r2SCAN gives Al$_{5}$As$_{3}$Se$_{3}$ [Pmm2] (absolute temperature 300 K) a lattice contribution to the thermal conductivity of 16 W/m·K, an isotopically pure κ$_{ph}$ of 17 W/m·K, a polycrystalline lattice thermal conductivity (100 nm grain size) of 7.9 W/m·K, a lattice component of thermal diffusivity of 10 mm²/s, a ρc_v of 1.53 MJ/(m³ K) and a heat-capacity-weighted relative anharmonic linewidth (% of phonon frequency) of 0.49.
r²SCAN+rVV10 gives Sr$_{5}$CaS$_{6}$ [C2/m] (absolute temperature 300 K) a lattice contribution to the thermal conductivity of 7.6 W/m·K, an isotopically pure κ$_{ph}$ of 7.7 W/m·K, a polycrystalline lattice thermal conductivity (100 nm grain size) of 4.2 W/m·K, a lattice component of thermal diffusivity of 5.2 mm²/s, a ρc_v of 1.47 MJ/(m³ K) and a heat-capacity-weighted relative anharmonic linewidth (% of phonon frequency) of 1.0.
r2SCAN gives SrTaO$_{2}$N (strontium tantalum oxynitride) [Cc] (absolute temperature 600 K) an a-axis phonon thermal conductivity κ$_{ph}$ of 2.9 W/m·K, a κ$_{L}$ along b of 2.3 W/m·K and a κ$_{L}$,c of 3.1 W/m·K.
r2SCAN gives Li$_{2}$MnSnS$_{4}$ [Pc] (absolute temperature 300 K) a lattice contribution to the thermal conductivity of 6.8 W/m·K, an isotopically pure κ$_{ph}$ of 6.9 W/m·K, a polycrystalline lattice thermal conductivity (100 nm grain size) of 3.5 W/m·K, a lattice component of thermal diffusivity of 4.1 mm²/s, a ρc_v of 1.66 MJ/(m³ K) and a heat-capacity-weighted relative anharmonic linewidth (% of phonon frequency) of 1.3.
r2SCAN predicts that InO(OH) [Pmn21] (at 300 K) has an a-axis phonon thermal conductivity κ$_{ph}$ of 22 W/m·K, a κ$_{L}$ along b of 13 W/m·K and a κ$_{L}$,c of 16 W/m·K.
r2SCAN gives ordered CuGaSe$_{1.5}$S$_{0.5}$ [C2] (absolute temperature 300 K) a lattice contribution to the thermal conductivity of 7.0 W/m·K, an isotopically pure κ$_{ph}$ of 7.0 W/m·K, a polycrystalline lattice thermal conductivity (100 nm grain size) of 3.0 W/m·K, a lattice component of thermal diffusivity of 3.8 mm²/s, a ρc_v of 1.85 MJ/(m³ K) and a heat-capacity-weighted relative anharmonic linewidth (% of phonon frequency) of 2.1.
r2SCAN predicts that YRhO$_{3}$ [Pnma] (absolute temperature 600 K) has a lattice contribution to the thermal conductivity of 2.6 W/m·K, an isotopically pure κ$_{ph}$ of 2.6 W/m·K, a polycrystalline lattice thermal conductivity (100 nm grain size) of 2.3 W/m·K, a lattice component of thermal diffusivity of 0.78 mm²/s, a ρc_v of 3.38 MJ/(m³ K) and a heat-capacity-weighted relative anharmonic linewidth (% of phonon frequency) of 5.5.
r2SCAN predicts that monoclinic scandium sesquioxide (absolute temperature 300 K) has a lattice contribution to the thermal conductivity of 6.1 W/m·K, an isotopically pure κ$_{ph}$ of 6.1 W/m·K, a polycrystalline lattice thermal conductivity (100 nm grain size) of 4.8 W/m·K, a lattice component of thermal diffusivity of 2.2 mm²/s, a ρc_v of 2.84 MJ/(m³ K) and a heat-capacity-weighted relative anharmonic linewidth (% of phonon frequency) of 2.7. In experiments on Sc2O3 (bixbyite, Ia-3), the thermal conductivity is 17 W/(m K) (298 K).
r²SCAN+U gives Sr$_{2}$FeScO$_{5}$ [Cmc2$_{1}$] (absolute temperature 300 K) a lattice contribution to the thermal conductivity of 4.2 W/m·K, an isotopically pure κ$_{ph}$ of 4.2 W/m·K, a polycrystalline lattice thermal conductivity (100 nm grain size) of 3.2 W/m·K, a lattice component of thermal diffusivity of 1.7 mm²/s, a ρc_v of 2.53 MJ/(m³ K) and a heat-capacity-weighted relative anharmonic linewidth (% of phonon frequency) of 2.4.
r²SCAN+rVV10 predicts that SbPoCl [P6$_{3}$mc] (absolute temperature 300 K) has an a-axis phonon thermal conductivity κ$_{ph}$ of 2.1 W/m·K, a κ$_{L}$ along b of 2.1 W/m·K and a κ$_{L}$,c of 0.67 W/m·K.
r2SCAN predicts that Sr$_{2}$AgF$_{8}$ [Immm] (absolute temperature 300 K) has an a-axis phonon thermal conductivity κ$_{ph}$ of 1.7 W/m·K, a κ$_{L}$ along b of 1.9 W/m·K and a κ$_{L}$,c of 1.4 W/m·K.
r²SCAN+rVV10 predicts that Tl$_{2}$Hg$_{3}$S$_{4}$ [C2/c] (absolute temperature 300 K) has a lattice contribution to the thermal conductivity of 0.52 W/m·K, an isotopically pure κ$_{ph}$ of 0.52 W/m·K, a polycrystalline lattice thermal conductivity (100 nm grain size) of 0.45 W/m·K, a lattice component of thermal diffusivity of 0.33 mm²/s, a ρc_v of 1.55 MJ/(m³ K) and a heat-capacity-weighted relative anharmonic linewidth (% of phonon frequency) of 5.2.
r2SCAN gives CaAg$_{2}$V$_{4}$O$_{12}$ [P4/nbm] (absolute temperature 300 K) an a-axis phonon thermal conductivity κ$_{ph}$ of 1.6 W/m·K, a κ$_{L}$ along b of 1.6 W/m·K and a κ$_{L}$,c of 1.8 W/m·K.
r2SCAN predicts that MnPd$_{3}$O$_{8}$ [R-3m] (absolute temperature 300 K) has a lattice contribution to the thermal conductivity of 69 W/m·K, an isotopically pure κ$_{ph}$ of 76 W/m·K, a polycrystalline lattice thermal conductivity (100 nm grain size) of 25 W/m·K, a lattice component of thermal diffusivity of 29 mm²/s, a ρc_v of 2.34 MJ/(m³ K) and a heat-capacity-weighted relative anharmonic linewidth (% of phonon frequency) of 0.24.
r2SCAN predicts that Ca$_{2}$NCl (calcium nitride chloride) [R-3m] (absolute temperature 600 K) has a lattice contribution to the thermal conductivity of 3.4 W/m·K, an isotopically pure κ$_{ph}$ of 3.5 W/m·K, a polycrystalline lattice thermal conductivity (100 nm grain size) of 3.0 W/m·K, a lattice component of thermal diffusivity of 1.6 mm²/s, a ρc_v of 2.12 MJ/(m³ K) and a heat-capacity-weighted relative anharmonic linewidth (% of phonon frequency) of 4.7.
r2SCAN predicts that α-diplatinum silicide (absolute temperature 600 K) (remark: metallic, and in good metals electrons carry most of the heat; by r2SCAN, their part is 170 W/(m K) at 300 K; the lattice part leaves out scattering by electrons, so may be too high) has a lattice contribution to the thermal conductivity of 7.7 W/m·K, an isotopically pure κ$_{ph}$ of 7.8 W/m·K, a polycrystalline lattice thermal conductivity (100 nm grain size) of 6.4 W/m·K, a lattice component of thermal diffusivity of 3.0 mm²/s, a ρc_v of 2.62 MJ/(m³ K) and a heat-capacity-weighted relative anharmonic linewidth (% of phonon frequency) of 2.7.